1. α-cristobalite SiO2(101) with 4.9 single silanols per nm², band of the torsion of OH bonded to Si (the higher in wavenumber of 2 such; one mode per cell) at the reacting site after the step O-Hf(C5H5)(NMe2)2* → O-HfH(C5H5)(NMe2)* + MeN=CH2 (earlier: HfCp(NMe2)3 binds at O-H and loses NMe2 as HNMe2), 1.6 nm² cell: PBEsol (remark: such values missed their lab check in r2SCAN+rVV10; the product may have lower forms; less sure, as it couples to atoms that were held) harmonic wavenumber 583 cm-1
2. amorphous InGaZnO_x (In/Ga/Zn molar ratio 5/1/3), In atom (bonded to 5 O at 2.06 to 2.53 Å), defect-free, quenched sample 2: HSE06 on r2SCAN geometries (remark: such values missed their lab check, which had only other elements; a learned potential made the glass) quadrupole coupling C_Q of ¹¹⁵In 295 MHz